Computed values

DFT-r2SCAN predicts that Ag2LaAs2 (space group I4/mmm) has a reflectance at a wavelength of 450 nm of 51 %, a reflectance at a wavelength of 550 nm of 51 %, a reflectance at a wavelength of 633 nm of 48 % and a reflectance at a wavelength of 650 nm of 48 %.
DFT-r2SCAN predicts that InAuPt2 (space group P4/mmm) has a reflectance at a wavelength of 450 nm of 55 %, a reflectance at a wavelength of 550 nm of 60 %, a reflectance at a wavelength of 633 nm of 64 % and a reflectance at a wavelength of 650 nm of 64 %.